Q: What does DFT (PBE) give for tetragonal RuAgF6 (space group P4_2/mcm)?
A: The ρ is 4.47 g/cc, the decomposition energy (negative if stable) is -84 meV per atom and the energy of cohesion is 3.64 eV per atom.